DFT results

r2SCAN meta-GGA predicts that tetragonal Nb₅Ge₃ (calculated at 600 K) (remark: metallic, and in good metals electrons carry most of the heat; by r2SCAN, their part is 21 W/(m K) at 300 K; the lattice part leaves out scattering by electrons, so may be too high) has a lattice contribution to the thermal conductivity of 4.6 W/(m·K), a kL (no isotope scattering) of 4.7 W/(m·K), a polycrystalline lattice thermal conductivity (100 nm grain size) of 3.8 W/(m·K), a phononic thermal diffusivity of 1.9 mm²/s, a heat capacity at constant volume (Cv) of 2.44 MJ/(m³ K) and a heat-capacity-weighted anharmonic phonon linewidth as a percentage of frequency of 1.0.

r2SCAN meta-GGA predicts that CuMg₂AlSe₄ in No. 121 (calculated at 600 K) has a phononic part of the thermal conductivity for heat flow along the crystallographic a axis of 2.4 W/(m·K), a lattice contribution to the b-axis thermal conductivity of 2.4 W/(m·K) and a κL along c of 2.5 W/(m·K).

r2SCAN meta-GGA predicts that W₅Ge₃ in No. 140 (calculated at 300 K) (remark: metallic, and in good metals electrons carry most of the heat; the lattice part leaves out scattering by electrons, so may be too high) has a lattice contribution to the thermal conductivity of 4.4 W/(m·K), a kL (no isotope scattering) of 4.7 W/(m·K), a polycrystalline lattice thermal conductivity (100 nm grain size) of 3.3 W/(m·K), a phononic thermal diffusivity of 1.7 mm²/s, a heat capacity at constant volume (Cv) of 2.59 MJ/(m³ K) and a heat-capacity-weighted anharmonic phonon linewidth as a percentage of frequency of 1.5.

r2SCAN meta-GGA gives calcium hafnium oxide in No. 148 (calculated at 300 K) a lattice contribution to the thermal conductivity of 10 W/(m·K), a kL (no isotope scattering) of 10 W/(m·K), a polycrystalline lattice thermal conductivity (100 nm grain size) of 5.4 W/(m·K), a phononic thermal diffusivity of 4.1 mm²/s, a heat capacity at constant volume (Cv) of 2.42 MJ/(m³ K) and a heat-capacity-weighted anharmonic phonon linewidth as a percentage of frequency of 1.7.

r2SCAN meta-GGA predicts that KV₅Se₈ in No. 8 (calculated at 300 K) has a phononic part of the thermal conductivity for heat flow along the crystallographic a axis of 1.2 W/(m·K), a lattice contribution to the b-axis thermal conductivity of 2.8 W/(m·K) and a κL along c of 1.1 W/(m·K).

r²SCAN+U gives SrMn(SO₄)₂ in No. 148 (calculated at 300 K) a phononic part of the thermal conductivity for heat flow along the crystallographic a axis of 1.8 W/(m·K), a lattice contribution to the b-axis thermal conductivity of 1.8 W/(m·K) and a κL along c of 1.5 W/(m·K).

r2SCAN meta-GGA gives Ba₃Si₆O₁₂N₂ in No. 147 (calculated at 600 K) a lattice contribution to the thermal conductivity of 2.0 W/(m·K), a kL (no isotope scattering) of 2.0 W/(m·K), a polycrystalline lattice thermal conductivity (100 nm grain size) of 1.8 W/(m·K), a phononic thermal diffusivity of 0.75 mm²/s, a heat capacity at constant volume (Cv) of 2.60 MJ/(m³ K) and a heat-capacity-weighted anharmonic phonon linewidth as a percentage of frequency of 3.2.

r²SCAN+rVV10 gives silicon ditelluride in No. 14 (calculated at 300 K) a lattice contribution to the thermal conductivity of 1.4 W/(m·K), a kL (no isotope scattering) of 1.4 W/(m·K), a polycrystalline lattice thermal conductivity (100 nm grain size) of 1.1 W/(m·K), a phononic thermal diffusivity of 1.2 mm²/s, a heat capacity at constant volume (Cv) of 1.13 MJ/(m³ K) and a heat-capacity-weighted anharmonic phonon linewidth as a percentage of frequency of 0.96.

r2SCAN meta-GGA predicts that Sr3ZnON2 in P4/mmm (at 300 K) has a phononic part of the thermal conductivity for heat flow along the crystallographic a axis of 5.6 W/(m·K), a lattice contribution to the b-axis thermal conductivity of 5.6 W/(m·K) and a κL along c of 5.4 W/(m·K).

r²SCAN+U gives Bi2MnF12 in P1 (at 300 K) a lattice contribution to the thermal conductivity of 0.80 W/(m·K), a kL (no isotope scattering) of 0.80 W/(m·K), a polycrystalline lattice thermal conductivity (100 nm grain size) of 0.74 W/(m·K), a phononic thermal diffusivity of 0.31 mm²/s, a heat capacity at constant volume (Cv) of 2.58 MJ/(m³ K) and a heat-capacity-weighted anharmonic phonon linewidth as a percentage of frequency of 7.2.

r²SCAN+rVV10 predicts that FeVSe2 in P-4m2 (at 300 K) (remark: metallic, and in good metals electrons carry most of the heat; the lattice part leaves out scattering by electrons, so may be too high) has a phononic part of the thermal conductivity for heat flow along the crystallographic a axis of 14 W/(m·K), a lattice contribution to the b-axis thermal conductivity of 14 W/(m·K) and a κL along c of 1.9 W/(m·K).

r2SCAN meta-GGA gives La3CuSiS7 in P63 (at 300 K) a lattice contribution to the thermal conductivity of 2.6 W/(m·K), a kL (no isotope scattering) of 2.7 W/(m·K), a polycrystalline lattice thermal conductivity (100 nm grain size) of 1.7 W/(m·K), a phononic thermal diffusivity of 1.6 mm²/s, a heat capacity at constant volume (Cv) of 1.65 MJ/(m³ K) and a heat-capacity-weighted anharmonic phonon linewidth as a percentage of frequency of 1.5.

r²SCAN+rVV10 gives Sr₄PBr₅ in No. 12 (calculated at 300 K) a phononic part of the thermal conductivity for heat flow along the crystallographic a axis of 1.0 W/(m·K), a lattice contribution to the b-axis thermal conductivity of 1.8 W/(m·K) and a κL along c of 0.75 W/(m·K).

r2SCAN meta-GGA predicts that wurtzite boron nitride (calculated at 300 K) has a lattice contribution to the thermal conductivity of 660 W/(m·K), a kL (no isotope scattering) of 1300 W/(m·K), a polycrystalline lattice thermal conductivity (100 nm grain size) of 190 W/(m·K), a phononic thermal diffusivity of 290 mm²/s, a heat capacity at constant volume (Cv) of 2.26 MJ/(m³ K) and a heat-capacity-weighted anharmonic phonon linewidth as a percentage of frequency of 0.045. In experiments on BN (phase not stated), the thermal conductivity is 60 W/(m K) (ceramic, 298 to 373 K).

r2SCAN meta-GGA gives Sr₆AlIr₂O₁₂ in No. 12 (calculated at 300 K) a lattice contribution to the thermal conductivity of 3.6 W/(m·K), a kL (no isotope scattering) of 3.6 W/(m·K), a polycrystalline lattice thermal conductivity (100 nm grain size) of 2.6 W/(m·K), a phononic thermal diffusivity of 1.4 mm²/s, a heat capacity at constant volume (Cv) of 2.54 MJ/(m³ K) and a heat-capacity-weighted anharmonic phonon linewidth as a percentage of frequency of 2.9.

r²SCAN+rVV10 gives cadmium indium selenide in No. 121 (calculated at 300 K) a lattice contribution to the thermal conductivity of 4.3 W/(m·K), a kL (no isotope scattering) of 4.4 W/(m·K), a polycrystalline lattice thermal conductivity (100 nm grain size) of 2.7 W/(m·K), a phononic thermal diffusivity of 3.1 mm²/s, a heat capacity at constant volume (Cv) of 1.40 MJ/(m³ K) and a heat-capacity-weighted anharmonic phonon linewidth as a percentage of frequency of 1.1.